Simulation summary

| Crystal | Symmetry | System | Method | Remark | Result |
|---|---|---|---|---|---|
| CaNbVO6 | Cm | - | r2SCAN | - | distance from calcium to the closest atom in its first coordination shell 2.316 Å; longest Ca–neighbour distance in the first coordination sphere 2.392 Å |
| Ca2MnS3 | #12 | - | PBEsol | - | distance from calcium to the closest atom in its first coordination shell 2.780 Å; longest Ca–neighbour distance in the first coordination sphere 2.788 Å |
| Ca2CuF8 | C2/m | +3% biaxial strain in the (010) plane, other dimensions held | r2SCAN | doubtful | distance from calcium to the closest atom in its first coordination shell 2.265 Å |
| Ca5Pt4 | C2/m | - | r2SCAN | - | distance from calcium to the closest atom in its first coordination shell 2.839 Å; longest Ca–neighbour distance in the first coordination sphere 3.265 Å |